DFT results

* In4K (I4/mmm, no. 139), Hf substituting for K, 1 out of 5: DFT (r2SCAN) electronic density of states near the Fermi level (within about 0.4 eV) 0.408 states/eV per atom
* w-BN (P63mc), (10-10) surface, 19.9 Å film: DFT-PBE surface energy per unit area 1.93 J/m^2
* RuWO4 (P-421m, no. 113): DFT-PBEsol lattice parameter a 4.758 Å, lattice constant c 5.669 Å, volumetric mass density 9.027 g/cc, average nearest-neighbour interatomic distance 1.933 Å, shortest interatomic contact 1.890 Å
* YSc2N3 (C2/m): DFT-PBE computed highest occupied to lowest unoccupied eigenvalue gap 0.098 eV
* CdP2SnS6 (R-3, no. 148), nanosheet, layer count 2: DFT (r2SCAN) (remark: doubtful: it includes the strain energy of another functional's geometry) cleavage energy 0.04 J/m^2
* 2H-ZnS(11-20) slab, t_film = 7.7 Å: DFT-PBE average nearest-neighbour interatomic distance 2.290 Å, slab thickness between the outermost nuclei 6.020 Å, shortest interatomic contact 2.263 Å
* WP2 (C2/m), (100) surface, 14.9 Å film: DFT-PBE average nearest-neighbour interatomic distance 2.418 Å, slab thickness between the outermost nuclei 13.24 Å, shortest interatomic contact 2.219 Å
* Sn3Li4GeN4O4 (P1, no. 1): DFT-PBEsol average volume per atom 12.4 A^3/atom